1. Cs<sub>2</sub>LiScSb<sub>2</sub> (space group Ibam, orthorhombic): r2SCAN+rVV10 occupation n_5p per Sb atom 4.5, mean energy of the filled antimony 5p states measured from the valence band edge -1.24 eV
2. Y<sub>3</sub>Ni<sub>4</sub>In<sub>7</sub> (space group C2/m, monoclinic): r²SCAN occupation n_5p per In atom 2.3, centroid of the occupied In 5p PDOS (E<sub>F</sub> = 0) -3.04 eV
3. SrLa2Ag2 (space group P4/mbm): r²SCAN occupation n_5d per La atom 2.4, centroid of the occupied La 5d PDOS (E<sub>F</sub> = 0) -1.28 eV, occupation n_4f per La atom 0.1, centroid of the occupied La 4f PDOS (E<sub>F</sub> = 0) -1.39 eV, occupation n_4d per Ag atom 9.7, centroid of the occupied Ag 4d PDOS (E<sub>F</sub> = 0) -5.11 eV
4. Sr<sub>2</sub>ZnBi<sub>2</sub> (space group Cmc2<sub>1</sub>, orthorhombic): r2SCAN+rVV10 occupation n_3d per Zn atom 10, mean energy of the filled zinc 3d states measured from the valence band edge -7.36 eV, occupation n_6s per Bi atom 1.8, mean energy of the filled bismuth 6s states measured from the valence band edge -10.59 eV, occupation n_6p per Bi atom 4.8, mean energy of the filled bismuth 6p states measured from the valence band edge -1.82 eV
5. AlVMoO<sub>6</sub> (space group P4<sub>2</sub>nm, tetragonal): r2SCAN+U occupation n_3p per Al atom 0.6, mean energy of the filled aluminum 3p states measured from the valence band edge -5.02 eV, occupation n_3d per V atom 2.9, mean energy of the filled vanadium 3d states measured from the valence band edge -3.13 eV, occupation n_4d per Mo atom 3.4, mean energy of the filled molybdenum 4d states measured from the valence band edge -4.29 eV
6. AcSBr (space group P2<sub>1</sub>/c, monoclinic): r2SCAN+rVV10 occupation n_6d per Ac atom 1.7, occupation n_5f per Ac atom 0.4, mean energy of the filled actinium 5f states measured from the valence band edge -1.86 eV, occupation n_3p per S atom 4.6, mean energy of the filled sulfur 3p states measured from the valence band edge -1.25 eV, occupation n_4p per Br atom 5.3
7. ordered Sr<sub>0.5</sub>Ca<sub>0.5</sub>Pd<sub>2</sub>Ge (space group P-6m2, hexagonal): r²SCAN occupation n_4d per Pd atom 9.4, centroid of the occupied Pd 4d PDOS (E<sub>F</sub> = 0) -3.26 eV, occupation n_4s per Ge atom 1.5, centroid of the occupied Ge 4s PDOS (E<sub>F</sub> = 0) -8.97 eV, occupation n_4p per Ge atom 3.2, centroid of the occupied Ge 4p PDOS (E<sub>F</sub> = 0) -3.16 eV
8. CsRbMgSn (space group Amm2, orthorhombic): r²SCAN occupation n_5p per Cs atom 6.0, mean energy of the filled cesium 5p states measured from the valence band edge -9.93 eV, occupation n_4p per Rb atom 6.0, mean energy of the filled rubidium 4p states measured from the valence band edge -12.70 eV, occupation n_5s per Sn atom 1.8, mean energy of the filled tin 5s states measured from the valence band edge -6.34 eV
9. C<sub>19</sub>H<sub>17</sub>BrO<sub>2</sub> (space group P-1, triclinic): r2SCAN+rVV10 occupation n_2p per C atom 2.8, mean energy of the filled carbon 2p states measured from the valence band edge -4.33 eV, occupation n_1s per H atom 0.7, mean energy of the filled hydrogen 1s states measured from the valence band edge -5.13 eV, occupation n_2p per O atom 4.4, mean energy of the filled oxygen 2p states measured from the valence band edge -3.70 eV
10. UO2(SeO4) (space group P21/c): r²SCAN occupation n_6d per U atom 1.6, mean energy of the filled uranium 6d states measured from the valence band edge -3.36 eV, occupation n_5f per U atom 2.6, mean energy of the filled uranium 5f states measured from the valence band edge -1.64 eV, occupation n_4p per Se atom 1.4, mean energy of the filled selenium 4p states measured from the valence band edge -5.41 eV
11. C<sub>30</sub>H<sub>28</sub>N<sub>2</sub>O<sub>14</sub>Zn<sub>3</sub> (space group P-1, triclinic): r2SCAN+rVV10 occupation n_2p per C atom 2.7, mean energy of the filled carbon 2p states measured from the valence band edge -5.39 eV, occupation n_2p per O atom 4.8, mean energy of the filled oxygen 2p states measured from the valence band edge -4.04 eV
12. K<sub>2</sub>RaSnPo<sub>4</sub> (space group I-42m, tetragonal): r2SCAN+rVV10 occupation n_3p per K atom 6.0, mean energy of the filled potassium 3p states measured from the valence band edge -14.05 eV, occupation n_5s per Sn atom 1.4, mean energy of the filled tin 5s states measured from the valence band edge -7.10 eV, occupation n_5p per Sn atom 2.3, mean energy of the filled tin 5p states measured from the valence band edge -3.33 eV